Simulation summary

1. (101) face of alpha-cristobalite SiO2 carrying 4.9 hydroxyls per square nanometre as single silanols, Cl atom (in Cl2HOV; bonded to V; one of 2 alike) of the adsorbed product of the step O-VCl3* + H2O → O-VCl2(OH)* + HCl (earlier: VCl4 binds at O-H and loses Cl as HCl), coverage 0.61 × 10¹⁴ cm⁻²: r2SCAN+rVV10 (remark: the product may have lower forms) d_Cl-V 2.16 Å, perpendicular height above the outermost heavy atom of the adsorbate-free substrate 2.3 Å